Calculated properties

We ran PET-OMAD-S (machine-learned potential) on Mg$_{3}$ZnSTeSe$_{2}$ in #38 and found that its V/N is 25.8 Å^3/atom.